DFT results

Compound  Space group  System  Method  Remark  Calculated band gap Eg [eV]
AlBN2  Pmn2_1, #31  +3% isotropic strain within the (100) plane  DFT (LDA)  -  3.72
GaLiSSe  I2_12_12_1, #24  -  r²SCAN+SOC  -  3.10
Al2Ga2InN5  Imm2, #44  -  DFT (PBEsol)  -  1.48
AlBAs2  R3m, #160  [1-100] axis strained uniaxially by -2%  LDA+SOC  doubtful: the gap is so narrow that the bands may be crossed or inverted  0.14
Ag5Sc  F-43m, #216  -  hybrid DFT (HSE06)  -  0.00
La6N4TeS  C2/m, #12  -  HISS  -  0.00
PdV3Ti2  R-3m, #166  -  AM05  -  0.00
ZnBe3S3Se  R3m, #160  -  hybrid DFT (HSE06)  -  2.49